{"formula": "CaMgBi", "sg": "I4/mmm", "xc": "PBEsol", "formation energy [eV/atom]": -0.64}
{"formula": "Heusler TiCu2In", "sg": "Fm-3m", "xc": "LDA", "formation energy [eV/atom]": -0.14}
{"formula": "I1 Na1 O6 Ra2", "sg": "Fm-3m", "xc": "PBEsol", "formation energy [eV/atom]": -1.87}
{"formula": "O4 Sb1 Y1", "sg": "I4_1/amd", "xc": "r2SCAN+D3(BJ)-ATM", "formation energy [eV/atom]": -2.48}
{"formula": "Bi2 K2 Sn1 Zn1", "sg": "P3m1", "xc": "HSE06", "formation energy [eV/atom]": -0.28}
{"formula": "Al1 P1 Se3", "sg": "C2/m", "xc": "MACE-MPA-0+D3(BJ) (machine-learned potential)", "formation energy [eV/atom]": -0.37}
{"formula": "Ag2 Cu1 Sb1 Se4", "sg": "I-42m", "xc": "BEEF-vdW", "formation energy [eV/atom]": -0.12}
{"formula": "Zn1 Zr5", "sg": "P-62m", "xc": "PET-MAD-S 1.6 (machine-learned potential)", "formation energy [eV/atom]": -0.01}
{"formula": "N3 Nb1 Ti1 Zr1", "sg": "P3m1", "xc": "optB88-vdW", "remark": "doubtful: it includes the strain energy of another functional's geometry", "formation energy [eV/atom]": -1.67}
{"formula": "Sb3AlN3P", "sg": "P3m1", "xc": "SevenNet-0 (machine-learned potential)", "remark": "doubtful: it relaxed to a cell whose proportions differ from the given one's by over 8%", "formation energy [eV/atom]": 0.38}
{"formula": "La2PdCuGe2", "sg": "P-6m2", "xc": "optB88-vdW", "remark": "doubtful: it includes the strain energy of another functional's geometry", "formation energy [eV/atom]": -0.79}
{"formula": "Cs2InGaSe4", "sg": "C2", "xc": "LDA", "formation energy [eV/atom]": -0.93}